First-principles data

(001)-oriented intermetallic NaLi5Ni6Sn6 surface in P21/m
functional: RPBE
Ead of H using RPBE: -0.24 eV

(111)-oriented intermetallic LaPrSn6 surface in Fm-3m, slab: large
functional: RPBE
Ead of H using RPBE: 0.49 eV
E_ads of CO (RPBE): -0.46 eV
RPBE-calculated ΔE_ads(H) − ΔE_ads(CO): 0.95 eV

Co2Ni3P3 (cobalt nickel phosphide) in I-4m2, (001) facet
functional: RPBE
Ead of H using RPBE: -0.29 eV
Ead of S using RPBE: -0.31 eV
hydrogen adsorption energy minus sulfur adsorption energy calculated with the RPBE functional: 0.02 eV

ZrSi2 in Cmcm, (021) surface
functional: RPBE
Ead of H using RPBE: -0.45 eV

Li7Pt2Ag9Sn6 in P3m1, (0001) surface, slab: large
functional: RPBE
Ead of H using RPBE: -0.24 eV
Ead of S using RPBE: -0.99 eV
hydrogen adsorption energy minus sulfur adsorption energy calculated with the RPBE functional: 0.75 eV

Y2NiBi2 in R3m, (01-18) surface
functional: RPBE
remark: relaxed again to a volume 11% larger than its try's
Ead of H using RPBE: -0.39 eV

CuPtS2 (copper platinum sulfide) in Pmmm, (001) facet, slab: large
functional: RPBE
Ead of H using RPBE: 0.30 eV
Ead of S using RPBE: 0.73 eV
hydrogen adsorption energy minus sulfur adsorption energy calculated with the RPBE functional: -0.44 eV

Ni3SnGe2 (nickel tin germanide) in Immm, slab: large
functional: RPBE
Ead of H using RPBE: -0.26 eV

(0001)-oriented Ge40Sb7 surface in P31m
functional: RPBE
Ead of H using RPBE: -0.40 eV
E_ads of OH (RPBE): -0.36 eV
RPBE-calculated ΔE_ads(H) − ΔE_ads(OH): -0.03 eV

(100)-oriented rock salt hafnium carbide surface in Fm-3m, slab: large
functional: RPBE
Ead of H using RPBE: -0.39 eV

(10-11)-oriented 9R-barium ruthenate surface in R-3m
functional: RPBE
Ead of H using RPBE: -0.62 eV
E_ads of CO (RPBE): -1.76 eV
RPBE-calculated ΔE_ads(H) − ΔE_ads(CO): 1.14 eV

(010)-oriented intermetallic YNi4Zn surface in Cmmm
functional: RPBE
Ead of H using RPBE: -0.45 eV
Ead of N using RPBE: -0.29 eV
hydrogen adsorption energy minus nitrogen adsorption energy calculated with the RPBE functional: -0.16 eV

YCoGe2 in Cmcm, (131) surface
functional: RPBE
Ead of H using RPBE: -0.25 eV

Pd2PtSi (palladium platinum silicide) in Pnma, (010) facet, slab: large
functional: RPBE
Ead of H using RPBE: -0.29 eV
Ead of S using RPBE: -0.60 eV
hydrogen adsorption energy minus sulfur adsorption energy calculated with the RPBE functional: 0.30 eV

(001)-oriented intermetallic TaRu2 surface in I4/mmm, slab: large
functional: RPBE
Ead of H using RPBE: -0.37 eV

(001)-oriented KNaNi2Rh2AlSi3 surface in P4mm
functional: RPBE
remark: relaxed again to a c axis 7% longer than its try's
Ead of H using RPBE: -0.30 eV

(100)-oriented Co4GeP3 surface in P21/m
functional: RPBE
Ead of H using RPBE: -0.16 eV

(110)-oriented intermetallic Hf3Zr3Os4Hg3 surface in I4mm, slab: large
functional: RPBE
Ead of H using RPBE: -0.85 eV

LaFe2P2 in I4/mmm, (001) surface
functional: RPBE
Ead of H using RPBE: -0.31 eV
Ead of N using RPBE: -0.80 eV
hydrogen adsorption energy minus nitrogen adsorption energy calculated with the RPBE functional: 0.49 eV

(001)-oriented Ta6Ga2Ge9As surface in C2
functional: RPBE
Ead of H using RPBE: -0.14 eV
Ead of N using RPBE: -0.61 eV
hydrogen adsorption energy minus nitrogen adsorption energy calculated with the RPBE functional: 0.46 eV

Tc3Ge2As in Pnma, (103) surface
functional: RPBE
Ead of H using RPBE: -0.64 eV
E_ads of OH (RPBE): -0.44 eV
RPBE-calculated ΔE_ads(H) − ΔE_ads(OH): -0.20 eV

(100)-oriented SrTh3CN3 surface in Pm-3m
functional: RPBE
Ead of H using RPBE: -0.13 eV

(001)-oriented intermetallic DyCo2Ga surface in Pmma
functional: RPBE
Ead of H using RPBE: -0.23 eV
Ead of N using RPBE: -0.33 eV
hydrogen adsorption energy minus nitrogen adsorption energy calculated with the RPBE functional: 0.10 eV

ThCu2As2 (thorium copper arsenide) in Pnma, slab: large
functional: RPBE
remark: −0.15 eV on another face
Ead of H using RPBE: -0.83 eV